According to hybrid DFT (HSE06), a vacancy–vacancy defect pair (VIn–VAs) in CuAu-I ordered InGaAs₂ (ordered alloy, lowest-energy configuration for each charge state) (remark: not checked against measurements) has a trap level E_t − E_v (+1/0) of 0.13 eV, a pressure dependence of the (+1/0) level above E_V, d(E_T − E_V)/dP of -9 meV/GPa and a linear pressure coefficient of E_CBM − ε(+1/0) of 113 meV/GPa.

According to r²SCAN on r²SCAN+rVV10 geometries, an O atom (in C4H10AlO4; bonded to C and O) of the adsorbed product of the step O-AlMe(OiPr)* + O3 → O-AlMe(OCMe2-OOOH)* (earlier: AlMe2(OiPr) monomer binds at O-H and loses Me as CH4) on α-cristobalite SiO2(101) with 4.9 single silanols per nm² (coverage 0.61 per nm²) (remark: the product may have lower forms) has a Bader charge on O in the ground state of -0.57 e, a final-state Bader charge of O, including the core-hole charge of -0.32 e and an adsorbate Bader electron gain in the core-hole state (overstates charge transfer) of 0.09.

At the ωB97M-V//ωB97X-D3(BJ) level, the gas-phase electron-impact dissociative ionization e + TaO(OH)₂ → TaO(OH)⁺ + OH + 2e (remark: not checked against measurements) shows a 0 K thermochemical threshold energy of 13.16 eV.

According to DD-PBE0 on HSE06 geometries, Ga-site Re (ReGa) in monoclinic indium gallium zinc oxide InGaZnO₄ [P2/m] (row-ordered Ga/Zn, charge state +3, S = 1/2, approximate Cs symmetry) has a N↑ − N↓ summed over all Ga atoms of 0.01 electrons, a N↑ − N↓ summed over all In atoms of 0.01 electrons, a N↑ − N↓ summed over all O atoms of 0.30 electrons, a N↑ − N↓ summed over all Re atoms of 0.68 electrons and a N↑ − N↓ summed over all Zn atoms of 0.00 electrons.

According to scalar-relativistic r²SCAN, an isolated neutral Si–Bi atom pair (lowest electronic state found, interaction energy divided by the bare nuclear Coulomb repulsion) (remark: not checked against measurements; lacks spin-orbit coupling, which matters here) has a screening function Φ(R = 1.6 Å) of 0.00102, a screening function Φ(R = 1.8 Å) of 0.000285, a screening function Φ(R = 2 Å) of -0.000112 and a screening function Φ(R = 2.2 Å) of -0.000292.

At the B3LYP-D4/C-PCM with no outer waters level, [Ru(C₂H₂N₃)(H₂O)₅]+ in water (octahedral, singlet, ligand bound by 1 ring N; ligand, in any protonation state: 1,2,4-triazole) shows a harmonic wavenumber of the highest-frequency mode of 3816 1/cm.

At the RPBE level, a Pt substitutional (PtCo) in hcp Co [P6₃/mmc] shows a m_loc (solute) of 0.3 μ_B and a defect-induced change in total magnetic moment of -1.1 μ_B.

According to LAK on r²SCAN geometries, an H atom (neighbours Zn at 1.77 Å (which has 4 O); nearest O at 2.46 and 2.54 Å) with the most spin in its sphere at interstitial H (charge 0; as H on metal; nearest metals Zn at 1.8 Å, Ga at 2.4 Å, Ga at 2.6 Å, Ga at 3.1 Å and Ga at 3.3 Å) in In-Ga-Zn oxide (amorphous, 1:3:2 metal atomic ratio) (remark: a learned potential made the glass; this form is never the stable one in HSE06) has a ¹H isotropic hyperfine coupling constant of 1082 MHz, a ¹H hyperfine interaction along the principal axis of weakest coupling of 1079 MHz, a ¹H hyperfine interaction along the principal axis of second-strongest coupling of 1082 MHz and a principal value of A(¹H) with the largest magnitude of 1086 MHz.

At the r²SCAN+rVV10 level, layer-doped Pca21 HfO₂ (Y cation fraction 12.5%, adjacent cation planes parallel to the ab plane filled in succession, charge compensated by vacancies on 3.12% of the O sublattice) (fully relaxed Hf₂₈Y₄O₆₂ supercell) (remark: a more distorted form of the stress-free polar phase is lower) shows a ρ of 9.746 g cm⁻³ and an effective polar phonon frequency of 299 1/cm.

At the r²SCAN ΔSCF on r²SCAN+rVV10 geometries level, a Cl atom (bonded to Hf; accepting an H bond from O; one of 3 alike) of intact adsorbed HfCl4 on amorphous HfO2 with 6.7 OH per nm² (coverage 0.84 per nm²) (remark: not checked against measurements; one small patch, and a learned potential made the glass) shows a ΔBE(Cl 2p3/2) vs. Cl bonded to Hf in HfCl₄(g) of -3.06 eV, a Cl 2p3/2 BE shift, initial-state part (reference: Cl bonded to Hf in gas-phase HfCl₄) of -2.02 eV and a Cl 2p3/2 final-state shift (screening part only) vs. Hf-bonded Cl in HfCl₄(g) of -1.04 eV.

According to transition-state theory on HSE06-D3(BJ)//r²SCAN+rVV10, the reaction O-H* + MoCp2H2 → O-MoH2(C5H5)* + CpH (with that O pulled off the surface; MoCp2H2 = bis(cyclopentadienyl)dihydridomolybdenum) on Cu₂O(100) slab with 5.6 bridge-bonded OH per nm² (native Cu oxide model) (A = 1.43 nm², P = 10 Pa) (remark: r2SCAN+rVV10 missed its lab check on sticking probabilities; its electronic state is in doubt; with estimated vibrations) has an Arrhenius E_a of the reaction from the adsorbed state at 250 °C of 2.18 eV, a log10(k/s⁻¹) from the adsorbed state at 250 °C of -8.9 and a log10 of the probability of reaction per gas-surface collision at 250 °C of -15.7.

According to r²SCAN on HSE06 geometries, an O-site vacancy (VO) in tetragonal HfSiO₄ [I4₁/amd] (charge -1, spin 1/2, about Cs symmetry, nucleus: Hf with 7 O at 2.11 to 2.26 Å, 3.36 Å from the atom with the most spin) (remark: this charge is never the stable one) has a ∫(ρ↑ − ρ↓) dV over the atom's Voronoi cell of 0.235 electrons.

At the ωB97M-V/SMD//B3LYP-D4 level, the attack by the O atom of aqueous NH₂OH on MoO₃ (modeled by the MoO₂(OH)-OMoO₂OH cluster) with rupture of the Mo–O bond (microsolvated by 3 extra waters, 1 mol/L etchant, metal binds the entering ligand first) (remark: this method missed its lab check; in ωB97M-V/SMD it lies below a neighboring minimum, so is no barrier from that side; includes the metal's uptake of water; the metal may hold too few waters; forms with a further bridge, which can be much lower, were left out) shows a ΔG_TS2 (Mo-O breaking + H transfer, T = 25 °C, relative to the free reactants) of 17.3 kJ mol⁻¹.

At the ωB97M-V/SMD//B3LYP-D4 level, the Si–H bond-breaking reaction of Si(OH)F₂-H with water in the aqueous phase (associative reaction in pure water with 3 more waters included explicitly) (remark: this method missed its lab check) shows a ΔG_RC relative to isolated reactants (T = 25 °C) of 14.6 kJ mol⁻¹, a Gibbs free energy of the first transition state (Si-O bond formation) relative to the separated reactants at 25 °C of 21.6 kJ mol⁻¹, a relative Gibbs energy of the intermediate adduct (25 °C, separated reactants taken as zero) of 17.8 kJ mol⁻¹, a free energy of the second transition state (Si–H bond breaking with 3 hydrogen transfers) with respect to the isolated reactants at 25 °C of 77.3 kJ mol⁻¹ and a product-complex free energy at 25 °C, referenced to the free reactants of -80.0 kJ mol⁻¹.

According to hybrid DFT (HSE06), N-site Sb (SbN) in β-Si₃N₄ (nitrogen site having 3 silicon neighbours, mean distance 1.74 Å, excess of spin-up over spin-down worth 0 μB at charge +4 and 1 μB at charge +3) (remark: it has rearranged away from the named sites; an unsure charge correction) has a configuration-coordinate difference ΔQ between the q = +4 and q = +3 equilibrium geometries of 2.77 amu^½ Å and a maximum atomic displacement between charge states +4 and +3 of 0.22 Å.

At the PBE0-D3(BJ)//ωB97X-D3(BJ) level, the formation of the LaCl(SH)⁺/Cl⁻ ion pair in electron collisions with free LaCl₂(SH) molecules (remark: not checked against measurements) shows a 0 K thermochemical threshold energy of 7.49 eV.